Relaxed structures from a DFT study of Mo substituting for Ru at the coincidence interface of RuAl(110) with Si-terminated 3C-SiC(111)

They can include metastable forms and reference structures, such as a clean host or a free molecule. Learned potentials proposed many of the starting structures, and made any amorphous part.

A periodic cell (Al78C80MoRu77Si80), relaxed in r2SCAN with the first 66 atoms held:
316
Lattice="-8.9482 8.4365 0 -5.9655 -12.6547 0 -0.5415 -0.1772 22.9711" pbc="T T T"
Si -8.289 -10.577 20.204
Si -5.266 -9.76 20.234
Si -10.53 -8.459 20.198
Si -4.512 -6.818 20.2
Si -12.781 -6.377 20.186
Si -9.772 -5.571 20.23
Si -6.78 -4.674 20.187
Si -14.988 -4.277 20.176
Si -3.815 -3.89 20.176
Si -11.979 -3.455 20.225
Si -9.026 -2.583 20.207
Si -6.049 -1.75 20.206
Si -3.044 -0.958 20.249
Si -11.249 -0.465 20.199
Si -8.294 0.38 20.213
Si -5.274 1.254 20.211
Si -10.504 2.497 20.154
Si -7.533 3.328 20.23
Si -9.776 5.386 20.202
Si -7.515 -7.658 20.253
C -7.003 -9.369 20.807
C -9.242 -7.257 20.842
C -3.278 -5.556 20.793
C -11.516 -5.171 20.834
C -8.513 -4.281 20.769
C -5.529 -3.414 20.829
C -2.553 -2.675 20.818
C -10.742 -2.168 20.755
C -12.961 -0.067 20.777
C -10.011 0.809 20.804
C -7.011 1.589 20.839
C -9.258 3.713 20.79
C -6.299 4.602 20.774
C -8.579 6.693 20.828
C -6.235 -6.356 20.936
C -13.73 -3.068 20.883
C -7.768 -1.312 20.882
C -4.812 -0.457 20.858
C -1.851 0.372 20.894
C -4.04 2.533 20.858
Ru -6.372 -0.106 22.499
Ru -6.388 -4.475 22.636
Ru -15.377 -4.432 22.608
Ru -3.488 -0.151 22.619
Ru -9.481 -8.559 22.699
Ru -6.478 -8.618 22.744
Ru -3.326 -4.41 22.695
Ru -9.369 -4.341 22.678
Ru -9.439 -0.077 22.74
Al -11.008 1.851 22.734
Al -10.937 -6.439 22.801
Ru -12.351 -4.352 22.76
Al -4.968 -2.362 22.795
Al -2.024 -2.256 22.817
Al -10.909 -2.214 22.808
Al -7.884 -2.237 22.832
Al -7.847 1.945 22.787
Ru -6.439 4.141 22.818
Al -7.944 6.161 22.79
Al -7.885 -10.7 22.891
Al -7.975 -6.51 22.857
Al -4.991 -6.472 22.894
Al -13.923 -2.303 22.874
Ru -12.575 -0.149 22.872
Al -4.851 2.02 22.853
Ru -9.382 3.953 22.886
Al -7.365 -4.186 1.831
Al -4.386 -4.2 1.84
Ru -5.877 -2.084 1.835
Ru -8.9 2.174 1.824
Ru -8.886 6.328 1.834
Ru -5.898 -10.546 1.909
Al -10.306 -8.41 1.903
Al -7.418 -8.41 1.862
Ru -11.859 -6.304 1.894
Ru -8.892 -6.272 1.897
Ru -5.911 -6.302 1.934
Al -13.354 -4.202 1.904
Al -10.392 -4.176 1.914
Ru -11.861 -2.064 1.884
Ru -8.864 -2.089 1.861
Ru -2.929 -2.057 1.866
Al -10.326 0.017 1.902
Al -7.369 0.026 1.862
Al -4.416 0.022 1.856
Al -1.398 0.008 1.895
Ru -11.859 2.11 1.903
Ru -5.878 2.126 1.853
Ru -2.893 2.099 1.911
Al -4.447 -8.42 1.954
Al -7.377 4.249 1.957
Al -10.447 4.259 1.952
Ru -5.919 4.231 3.93
Al -7.37 -10.535 4.043
Ru -8.86 -8.428 4.008
Ru -5.864 -8.428 3.955
Al -10.363 -6.314 4.016
Al -7.392 -6.316 4.028
Al -4.388 -6.302 4.042
Ru -14.846 -4.204 3.997
Ru -11.858 -4.206 3.995
Ru -8.859 -4.206 3.99
Ru -5.889 -4.194 3.964
Ru -2.932 -4.191 4
Al -13.332 -2.099 4.026
Al -10.371 -2.086 3.996
Al -7.37 -2.079 3.984
Al -4.395 -2.079 4.001
Al -1.419 -2.085 4.001
Ru -11.846 0.031 4.01
Ru -8.87 0.032 3.972
Ru -5.884 0.024 3.964
Ru -2.905 0.033 4.017
Al -10.361 2.137 4.013
Al -7.409 2.126 3.985
Al -4.399 2.128 4.013
Ru -8.896 4.239 3.999
Al -7.406 6.348 3.996
Al -10.548 -8.426 5.924
Al -7.178 -8.436 5.957
Al -4.383 -8.404 6.106
Ru -11.873 -6.294 6.103
Al -13.353 -4.201 6.093
Al -10.356 -4.208 6.064
Al -7.376 -4.203 6.068
Al -4.385 -4.197 6.107
Ru -11.85 -2.075 6.144
Ru -8.885 -2.09 6.087
Ru -5.875 -2.1 6.1
Ru -2.887 -2.09 6.146
Al -10.364 0.031 6.103
Al -7.392 0.013 6.071
Al -4.388 0.013 6.089
Al -1.408 0.018 6.125
Ru -8.882 2.143 6.143
Ru -5.906 2.103 6.101
Al -10.366 4.242 6.117
Al -7.391 4.233 6.074
Ru -8.875 6.337 6.144
Ru -5.862 -10.547 6.155
Ru -5.888 -6.294 6.15
Ru -11.842 2.15 6.152
Ru -8.85 -6.49 6.278
Ru -2.898 2.259 6.276
Mo -8.871 -8.428 7.918
Ru -8.872 -4.222 8.137
Al -7.411 -2.102 8.131
Ru -5.924 -8.387 8.246
Al -10.442 -6.216 8.216
Ru -14.81 -4.269 8.246
Ru -11.843 -4.167 8.175
Ru -5.891 -4.205 8.197
Al -10.367 -2.05 8.234
Al -4.36 -2.12 8.243
Ru -8.873 0.048 8.199
Ru -5.885 -0.041 8.163
Ru -2.91 -0.029 8.247
Ru -11.876 0.087 8.248
Al -4.528 2.016 8.213
Al -7.37 2.129 8.244
Ru -5.84 4.249 8.171
Ru -8.834 4.263 8.242
Al -7.254 -10.635 8.271
Al -4.396 -6.288 8.29
Ru -2.878 -4.187 8.271
Al -13.308 -2.068 8.287
Al -1.399 -2.103 8.333
Al -10.347 2.15 8.32
Al -7.357 6.353 8.291
Al -7.296 -6.246 8.354
Al -10.361 -8.476 10.156
Al -7.395 -8.496 10.218
Al -7.491 -4.184 10.185
Al -4.476 -4.196 10.161
Al -13.218 -4.134 10.203
Al -10.295 -4.099 10.194
Al -7.296 0.037 10.201
Al -10.382 0.077 10.235
Ru -2.886 2.12 10.242
Al -10.247 4.21 10.229
Al -7.336 4.267 10.209
Al -4.413 -8.441 10.287
Ru -8.824 -2.058 10.294
Ru -5.957 -2.099 10.261
Al -4.437 -0.066 10.282
Al -1.444 0.021 10.254
Ru -5.845 -10.555 10.383
Ru -11.769 -6.327 10.389
Ru -8.998 -6.341 10.362
Ru -5.8 2.102 10.378
Ru -11.787 -2.058 10.459
Ru -8.778 2.08 10.535
Ru -11.956 2.206 10.636
Ru -6.047 -6.265 10.794
Ru -2.877 -2.283 10.849
Ru -8.791 6.52 10.785
Si -10.408 2.405 12.531
Si -8.344 -10.519 12.571
Si -5.378 -9.758 12.596
Si -4.515 -6.821 12.607
Si -12.756 -6.387 12.575
Si -9.763 -5.526 12.574
Si -15.021 -4.184 12.627
Si -12.01 -3.295 12.62
Si -9.052 -2.542 12.623
Si -6.08 -1.652 12.579
Si -11.327 -0.581 12.639
Si -5.375 1.328 12.64
Si -7.616 3.248 12.624
Si -10.6 -8.489 12.692
Si -7.614 -7.569 12.653
Si -6.791 -4.63 12.676
Si -3.86 -3.776 12.652
Si -3.132 -0.772 12.704
Si -8.347 0.481 12.662
Si -9.819 5.433 12.667
C -3.287 -5.504 13.135
C -6.296 -6.351 13.205
C -11.524 -5.064 13.195
C -2.596 -2.516 13.213
C -8.543 6.727 13.178
C -7.094 -9.27 13.277
C -9.336 -7.21 13.307
C -8.535 -4.247 13.277
C -5.564 -3.367 13.289
C -13.763 -2.982 13.312
C -7.804 -1.251 13.27
C -4.853 -0.387 13.295
C -13.051 -0.07 13.276
C -1.841 0.438 13.276
C -10.089 0.743 13.313
C -9.328 3.759 13.298
C -6.371 4.579 13.278
C -10.741 -2.172 13.406
C -7.079 1.649 13.4
C -4.087 2.515 13.352
Si -3.306 -5.537 15.106
Si -11.527 -5.093 15.126
Si -8.55 6.708 15.137
Si -7.074 -9.295 15.166
Si -9.304 -7.209 15.191
Si -6.295 -6.37 15.155
Si -8.543 -4.25 15.165
Si -5.567 -3.392 15.168
Si -13.771 -2.984 15.179
Si -2.604 -2.545 15.161
Si -10.769 -2.155 15.232
Si -7.805 -1.278 15.167
Si -4.836 -0.417 15.179
Si -13.032 -0.055 15.162
Si -1.84 0.415 15.17
Si -10.053 0.778 15.181
Si -7.064 1.657 15.23
Si -4.075 2.509 15.211
Si -9.311 3.753 15.17
Si -6.333 4.593 15.167
C -5.044 -5.106 15.736
C -11.05 4.187 15.75
C -6.558 -10.991 15.796
C -8.788 -8.887 15.834
C -5.808 -8.054 15.793
C -11.046 -6.784 15.778
C -8.03 -5.949 15.78
C -13.273 -4.692 15.763
C -10.275 -3.861 15.818
C -7.294 -2.984 15.791
C -4.32 -2.126 15.784
C -12.519 -1.736 15.815
C -1.338 -1.301 15.759
C -9.525 -0.889 15.832
C -6.555 -0.035 15.836
C -3.566 0.81 15.823
C -11.788 1.221 15.77
C -8.814 2.065 15.807
C -5.813 2.922 15.83
C -8.065 5.021 15.78
Si -6.551 -10.996 17.684
Si -8.782 -8.886 17.714
Si -5.796 -8.064 17.697
Si -11.035 -6.791 17.677
Si -8.028 -5.957 17.688
Si -5.047 -5.116 17.652
Si -13.264 -4.69 17.666
Si -10.273 -3.855 17.705
Si -7.291 -2.991 17.681
Si -4.314 -2.148 17.684
Si -12.509 -1.736 17.697
Si -1.335 -1.317 17.679
Si -9.524 -0.885 17.698
Si -6.548 -0.033 17.711
Si -3.563 0.806 17.706
Si -11.774 1.212 17.666
Si -8.791 2.059 17.687
Si -5.802 2.924 17.7
Si -11.038 4.172 17.66
Si -8.051 5.007 17.68
C -8.28 -10.592 18.325
C -5.289 -9.766 18.321
C -10.52 -8.47 18.305
C -7.514 -7.631 18.341
C -4.553 -6.796 18.301
C -12.779 -6.377 18.294
C -9.771 -5.55 18.321
C -6.773 -4.694 18.287
C -15.009 -4.263 18.29
C -3.818 -3.846 18.276
C -12.019 -3.441 18.313
C -9.011 -2.582 18.314
C -6.041 -1.731 18.321
C -3.067 -0.897 18.336
C -11.258 -0.47 18.293
C -8.28 0.372 18.325
C -5.289 1.232 18.328
C -10.529 2.478 18.273
C -7.538 3.312 18.315
C -9.785 5.425 18.29

A slab (Al78C80MoRu77Si80, net moment 10.1 μB), relaxed in r2SCAN with the first 66 atoms held:
316
Lattice="-8.9482 8.4365 0 -5.9655 -12.6547 0 0 0 33.66" pbc="T T F"
Si -3.815 -3.89 14.043
Si -0.074 -0.059 14.044
Si -10.504 2.497 14.022
Si -5.266 -9.76 14.102
Si -7.515 -7.658 14.121
Si -4.512 -6.818 14.068
Si -9.772 -5.571 14.098
Si -6.78 -4.674 14.054
Si -11.979 -3.455 14.092
Si -9.026 -2.583 14.074
Si -6.049 -1.75 14.074
Si -3.044 -0.958 14.117
Si -11.249 -0.465 14.066
Si -8.294 0.38 14.081
Si -5.274 1.254 14.079
Si -2.323 2.077 14.072
Si -7.533 3.328 14.097
Si -4.564 4.195 14.066
Si -9.776 5.386 14.07
Si -6.815 6.277 14.053
C -4.012 -8.504 14.644
C -8.513 -4.281 14.636
C -10.742 -2.168 14.622
C -6.299 4.602 14.642
C -7.003 -9.369 14.675
C -9.242 -7.257 14.709
C -3.278 -5.556 14.661
C -11.516 -5.171 14.701
C -5.529 -3.414 14.696
C -2.553 -2.675 14.686
C -7.768 -1.312 14.749
C -4.812 -0.457 14.726
C -10.011 0.809 14.672
C -7.011 1.589 14.706
C -4.04 2.533 14.726
C -9.258 3.713 14.658
C -8.579 6.693 14.696
C -6.235 -6.356 14.803
C -13.73 -3.068 14.751
C -1.851 0.372 14.762
Ru -6.372 -0.106 16.366
Ru -6.388 -4.475 16.504
Ru -9.369 -4.341 16.546
Ru -3.488 -0.151 16.487
Ru -0.463 -0.214 16.475
Ru -9.481 -8.559 16.567
Ru -6.478 -8.618 16.611
Ru -12.351 -4.352 16.628
Ru -3.326 -4.41 16.563
Ru -9.439 -0.077 16.608
Al -11.008 1.851 16.601
Al -7.975 -6.51 16.725
Al -10.937 -6.439 16.668
Al -4.968 -2.362 16.663
Al -13.923 -2.303 16.742
Al -2.024 -2.256 16.685
Al -10.909 -2.214 16.676
Al -7.884 -2.237 16.699
Ru -12.575 -0.149 16.739
Al -7.847 1.945 16.654
Al -4.851 2.02 16.721
Ru -6.439 4.141 16.685
Al -7.944 6.161 16.658
Al -7.885 -10.7 16.758
Al -4.991 -6.472 16.762
Ru -9.382 3.953 16.754
Si -5.339 -9.701 6.504
Si -7.564 -7.611 6.519
Si -4.591 -6.765 6.51
Si -9.779 -5.51 6.52
Si -6.808 -4.667 6.521
Si -3.834 -3.812 6.505
Si -9.023 -2.555 6.514
Si -6.063 -1.706 6.511
Si -3.094 -0.865 6.514
Si -11.295 -0.419 6.506
Si -0.132 -0.042 6.513
Si -8.303 0.4 6.506
Si -5.321 1.243 6.515
Si -2.344 2.082 6.516
Si -10.543 2.509 6.501
Si -7.565 3.346 6.508
Si -4.574 4.193 6.519
Si -9.81 5.456 6.513
Si -6.839 6.286 6.514
Si -12.04 -3.394 6.851
C -7.062 -9.308 7.13
C -4.079 -8.464 7.121
C -9.297 -7.197 7.139
C -6.317 -6.358 7.139
C -3.332 -5.513 7.108
C -11.534 -5.098 7.105
C -8.546 -4.247 7.134
C -5.566 -3.402 7.125
C -13.781 -2.98 7.093
C -2.587 -2.558 7.128
C -10.78 -2.133 7.095
C -7.798 -1.291 7.132
C -4.82 -0.448 7.136
C -1.842 0.392 7.14
C -10.038 0.814 7.123
C -7.056 1.657 7.126
C -4.071 2.503 7.135
C -9.296 3.766 7.12
C -6.311 4.609 7.123
C -8.556 6.716 7.133
Si -7.054 -9.307 9.032
Si -4.072 -8.467 9.028
Si -9.287 -7.205 9.039
Si -6.307 -6.364 9.038
Si -3.326 -5.52 9.012
Si -8.535 -4.254 9.041
Si -5.557 -3.409 9.026
Si -2.583 -2.567 9.027
Si -7.788 -1.297 9.032
Si -4.815 -0.454 9.035
Si -1.84 0.384 9.039
Si -10.035 0.813 9.023
Si -7.051 1.653 9.026
Si -4.067 2.498 9.037
Si -9.293 3.757 9.021
Si -6.312 4.599 9.026
Si -8.555 6.705 9.038
Si -11.528 -5.102 9.067
Si -13.776 -2.983 9.06
Si -10.773 -2.138 9.063
C -6.555 -11.005 9.649
C -11.028 -6.79 9.648
C -5.056 -5.104 9.639
C -13.27 -4.681 9.648
C -2.078 -4.262 9.636
C -12.514 -1.73 9.646
C -9.524 -0.882 9.638
C -11.771 1.224 9.634
C -8.784 2.065 9.641
C -5.801 2.912 9.646
C -8.043 5.013 9.647
C -8.781 -8.895 9.661
C -5.802 -8.059 9.658
C -8.041 -5.947 9.662
C -10.274 -3.838 9.66
C -7.288 -2.992 9.652
C -4.313 -2.146 9.654
C -1.337 -1.307 9.659
C -6.545 -0.036 9.657
C -3.565 0.803 9.664
Si -5.049 -5.112 11.534
Si -2.075 -4.268 11.533
Si -9.524 -0.885 11.546
Si -11.764 1.212 11.535
Si -8.777 2.058 11.541
Si -5.797 2.916 11.546
Si -8.044 5.001 11.55
Si -6.545 -11.003 11.556
Si -8.778 -8.89 11.566
Si -5.79 -8.066 11.565
Si -11.029 -6.794 11.555
Si -8.032 -5.955 11.564
Si -13.264 -4.684 11.553
Si -10.27 -3.843 11.575
Si -7.284 -2.996 11.551
Si -4.31 -2.156 11.552
Si -12.502 -1.734 11.561
Si -1.335 -1.32 11.559
Si -6.543 -0.034 11.559
Si -3.561 0.801 11.565
C -3.81 -3.849 12.146
C -11.251 -0.473 12.144
C -10.515 2.471 12.134
C -5.283 -9.77 12.176
C -7.514 -7.635 12.196
C -4.548 -6.798 12.163
C -9.774 -5.544 12.182
C -6.776 -4.695 12.16
C -12.014 -3.436 12.172
C -9.008 -2.576 12.166
C -6.039 -1.73 12.176
C -3.068 -0.897 12.201
C -0.092 -0.045 12.161
C -8.276 0.367 12.167
C -5.287 1.23 12.178
C -2.311 2.06 12.175
C -7.527 3.307 12.17
C -4.55 4.177 12.154
C -9.775 5.424 12.16
C -6.809 6.278 12.155
Ru -6.448 -10.725 18.743
Al -7.954 -8.584 18.711
Ru -12.399 -6.478 18.738
Ru -3.46 -6.507 18.741
Ru -9.439 -6.447 18.729
Al -13.897 -4.377 18.739
Al -7.912 -4.361 18.676
Al -4.936 -4.38 18.679
Ru -9.409 -2.262 18.694
Ru -6.423 -2.259 18.67
Ru -12.411 -2.235 18.726
Ru -3.475 -2.239 18.696
Al -10.871 -0.156 18.744
Al -4.961 -0.154 18.695
Al -1.944 -0.174 18.728
Al -7.917 -0.147 18.704
Ru -3.436 1.928 18.744
Ru -9.437 2.001 18.667
Ru -6.42 1.952 18.694
Al -4.901 4.068 18.748
Ru -9.422 6.147 18.677
Al -5.025 -8.595 18.83
Ru -6.463 -6.477 18.765
Al -10.94 -4.347 18.76
Al -10.99 4.078 18.791
Al -7.882 4.072 18.832
Ru -9.414 -8.59 20.843
Al -10.918 -6.471 20.843
Ru -12.418 -4.373 20.846
Ru -9.409 -4.36 20.829
Ru -6.44 -4.359 20.81
Ru -3.489 -4.37 20.841
Al -10.902 -2.258 20.823
Al -7.926 -2.253 20.814
Al -4.956 -2.254 20.824
Al -1.971 -2.268 20.82
Ru -6.443 -0.15 20.809
Ru -3.456 -0.162 20.833
Ru -0.471 -0.168 20.832
Ru -9.416 -0.139 20.83
Al -4.948 1.948 20.837
Al -10.903 1.964 20.827
Al -7.936 1.962 20.815
Ru -9.429 4.066 20.844
Al -7.929 6.164 20.832
Al -7.921 -10.714 20.867
Ru -6.474 -8.595 20.879
Al -7.939 -6.473 20.86
Al -4.964 -6.489 20.862
Al -13.911 -2.256 20.854
Ru -12.397 -0.147 20.856
Ru -6.411 4.058 20.864
Ru -9.434 -6.479 22.945
Ru -3.447 -6.476 22.942
Al -13.905 -4.369 22.949
Al -10.908 -4.367 22.924
Al -7.924 -4.373 22.937
Al -4.964 -4.375 22.948
Ru -12.396 -2.259 22.936
Ru -9.418 -2.254 22.948
Ru -6.445 -2.261 22.942
Ru -3.461 -2.265 22.947
Al -4.959 -0.155 22.929
Al -1.967 -0.153 22.944
Al -7.929 -0.149 22.932
Ru -3.47 1.952 22.946
Al -10.914 4.066 22.936
Al -7.931 4.065 22.94
Ru -9.426 6.174 22.945
Ru -6.44 -10.675 23.009
Al -7.946 -8.592 22.98
Al -4.947 -8.588 22.956
Ru -12.409 -6.483 22.961
Ru -6.445 -6.507 23.004
Al -10.924 -0.149 22.964
Ru -9.421 1.955 22.951
Ru -6.442 1.959 22.952
Al -4.925 4.066 22.98
Al -8.04 -6.39 25.025
Al -4.845 -6.38 25.024
Ru -12.381 -4.415 25.03
Ru -9.444 -4.325 25.031
Ru -3.431 -4.325 25.037
Al -13.788 -2.356 25.022
Ru -9.428 -0.151 25.032
Ru -3.489 -0.2 25.038
Ru -6.446 -0.148 25.032
Al -2.077 1.86 25.031
Ru -9.419 4.059 25.035
Ru -6.439 4.064 25.039
Ru -9.351 -8.596 25.103
Al -10.895 -6.502 25.066
Ru -6.445 -4.389 25.059
Al -7.92 -2.254 25.056
Al -4.985 -2.275 25.055
Al -10.932 -2.239 25.057
Al -1.936 -2.249 25.056
Ru -12.49 -0.144 25.093
Ru -0.477 -0.133 25.06
Al -10.918 1.955 25.055
Al -7.931 1.956 25.057
Al -4.949 1.956 25.059
Al -7.948 6.169 25.062
Mo -6.434 -8.591 25.439
Ru -6.438 -10.416 27.005
Ru -6.443 -6.761 27.004
Ru -12.421 -6.452 27.148
Al -10.915 -4.371 27.136
Al -7.923 -4.413 27.112
Al -4.949 -4.393 27.112
Al -13.907 -4.33 27.108
Ru -9.41 -2.293 27.144
Ru -3.463 -2.261 27.133
Al -10.866 -0.162 27.131
Al -7.947 -0.166 27.117
Al -4.984 -0.187 27.131
Al -1.971 -0.132 27.115
Ru -9.421 1.975 27.146
Al -10.886 4.102 27.129
Al -7.922 4.078 27.121
Al -5 4.071 27.141
Ru -9.447 -6.456 27.182
Ru -3.414 -6.441 27.171
Ru -12.383 -2.286 27.175
Ru -6.453 -2.288 27.171
Ru -6.449 1.935 27.15
Ru -3.503 1.914 27.178
Ru -9.415 6.202 27.171
Al -8.236 -8.602 27.499
Al -4.644 -8.578 27.502
